Relaxed structures from a DFT study of these cases:
- tetrakis(dimethylamido)hafnium adsorbed on a full inhibitor layer of diethyl disulfide (bound by Et2S2 → 2 C2H5S*; 2.7 per nm²) on bare W(110)
- the reaction Hf(NMe2)4 → C8H23HfN4* + H* (by C-H scission; Hf(NMe2)4 = tetrakis(dimethylamido)hafnium) at a full inhibitor layer of diethyl disulfide (bound by Et2S2 → 2 C2H5S*; 2.7 per nm²) on bare W(110)
- the reaction [C2H5S]* + Hf(NMe2)4 → NMe2* + [C2H5S]Hf(NMe2)3 (Hf(NMe2)4 = tetrakis(dimethylamido)hafnium) at a full inhibitor layer of diethyl disulfide (bound by Et2S2 → 2 C2H5S*; 2.7 per nm²) on bare W(110)
- the reaction Hf(NMe2)4 → Hf(NMe2)3* + NMe2* (Hf(NMe2)4 = tetrakis(dimethylamido)hafnium) at a full inhibitor layer of diethyl disulfide (bound by Et2S2 → 2 C2H5S*; 2.7 per nm²) on bare W(110)
- tetrakis(dimethylamido)hafnium adsorbed on a full inhibitor layer of diethyl disulfide (bound by Et2S2 → 2 C2H5S*; 2.7 per nm²), less one molecule per cell, on bare W(110)
- the reaction Hf(NMe2)4 → Hf(NMe2)3* + NMe2* (Hf(NMe2)4 = tetrakis(dimethylamido)hafnium) at a full inhibitor layer of diethyl disulfide (bound by Et2S2 → 2 C2H5S*; 2.7 per nm²), less one molecule per cell, on bare W(110)
- the reaction Hf(NMe2)4 → C8H23HfN4* + H* (by C-H scission; Hf(NMe2)4 = tetrakis(dimethylamido)hafnium) at a full inhibitor layer of diethyl disulfide (bound by Et2S2 → 2 C2H5S*; 2.7 per nm²), less one molecule per cell, on bare W(110)
- the reaction [C2H5S]* + Hf(NMe2)4 → NMe2* + [C2H5S]Hf(NMe2)3 (Hf(NMe2)4 = tetrakis(dimethylamido)hafnium) at a full inhibitor layer of diethyl disulfide (bound by Et2S2 → 2 C2H5S*; 2.7 per nm²), less one molecule per cell, on bare W(110)

They can include metastable forms and reference structures, such as a clean host or a free molecule. Learned potentials proposed many of the starting structures, and made any amorphous part.

A slab (C12H31NS5W84), relaxed in r2SCAN+rVV10 with the first 42 atoms held:
133
Lattice="12.9382 0 0 -5.9863 11.47 0 0 0 30" pbc="T T F"
W 3.862 0.273 6
W 11.586 0.819 6
W 6.373 1.365 6
W 1.159 1.912 6
W 8.883 2.458 6
W 3.669 3.004 6
W -1.545 3.55 6
W 6.179 4.096 6
W 0.965 4.643 6
W 8.69 5.189 6
W 3.476 5.735 6
W -1.738 6.281 6
W 5.986 6.827 6
W 0.772 7.374 6
W 8.497 7.92 6
W 3.283 8.466 6
W -1.931 9.012 6
W 5.793 9.558 6
W 0.579 10.104 6
W -4.635 10.651 6
W 3.09 11.197 6
W 0 0 8.235
W 7.724 0.546 8.235
W 2.51 1.092 8.235
W 10.235 1.639 8.235
W 5.021 2.185 8.235
W -0.193 2.731 8.235
W 7.531 3.277 8.235
W 2.317 3.823 8.235
W 10.042 4.37 8.235
W 4.828 4.916 8.235
W -0.386 5.462 8.235
W 7.338 6.008 8.235
W 2.124 6.554 8.235
W -3.09 7.101 8.235
W 4.635 7.647 8.235
W -0.579 8.193 8.235
W 7.145 8.739 8.235
W 1.931 9.285 8.235
W -3.283 9.832 8.235
W 4.441 10.378 8.235
W -0.772 10.924 8.235
W 11.575 0.844 10.439
W 8.69 5.181 10.419
W 3.858 0.25 10.491
W 6.371 1.364 10.461
W 1.179 1.904 10.461
W 8.871 2.46 10.478
W 3.678 2.999 10.457
W -1.538 3.555 10.463
W 6.179 4.105 10.473
W 0.966 4.641 10.489
W 3.47 5.731 10.487
W -1.748 6.274 10.468
W 5.99 6.84 10.465
W 0.773 7.377 10.465
W 8.501 7.937 10.505
W 3.266 8.454 10.455
W -1.92 9.021 10.463
W 5.795 9.559 10.497
W 0.591 10.121 10.482
W -4.644 10.63 10.497
W 3.089 11.19 10.483
W -0.014 0.037 12.649
W 2.521 1.177 12.595
W 10.223 1.605 12.613
W 5.031 2.178 12.612
W 7.538 3.248 12.633
W 9.999 4.361 12.646
W 4.849 4.875 12.615
W -0.405 5.495 12.647
W 7.365 5.986 12.637
W -3.087 7.11 12.598
W 4.612 7.643 12.637
W -0.581 8.162 12.586
W 4.455 10.397 12.594
W 7.728 0.567 12.733
W -0.2 2.71 12.664
W 2.313 3.835 12.71
W 2.14 6.558 12.727
W 1.916 9.249 12.677
W -0.785 10.954 12.691
W 7.136 8.703 12.8
W -3.21 9.799 12.835
S -1.306 3.984 14.395
S 6.183 7.084 14.414
S -5.035 10.302 14.453
N -1.76 10.327 14.498
H -0.905 8.346 14.739
S 1.863 10.582 14.723
S 2.08 5.123 14.767
H 3.383 0.754 14.984
H 4.313 10.635 14.958
H 4.48 5.074 15.199
C -1.282 9.211 15.319
C -2.087 11.388 15.468
H 9.512 1.394 15.725
C 3.459 10.715 15.657
C 3.589 5.093 15.837
H 4.816 0.318 15.918
H -2.096 8.801 15.932
H -0.206 1.054 15.952
H 8.349 5.929 16.036
H 8.614 7.667 15.993
H -0.458 9.534 15.966
H 3.552 2.966 16.124
H -2.177 6.179 16.106
H -0.42 6.373 16.053
C -1.07 4.333 16.21
C 6.55 7.084 16.246
C 7.416 10.501 16.242
H 3.486 9.836 16.309
H 6.414 10.07 16.289
H -2.725 10.989 16.268
C 9.527 0.548 16.421
H -0.066 3.966 16.428
H 3.594 6.032 16.396
H 1.448 0.941 16.549
C -1.233 5.804 16.507
C 8.029 6.878 16.472
C 0.455 0.496 16.62
H 5.954 6.262 16.646
H 6.167 8.024 16.642
H -1.815 3.708 16.707
C 3.553 3.873 16.734
H -4.833 9.897 16.836
H 10.445 0.599 17.011
H 8.674 0.656 17.096
H 4.43 3.844 17.387
H 2.658 3.868 17.361
H 8.256 6.868 17.542
H 0.099 0.608 17.648
H -1.225 5.975 17.588
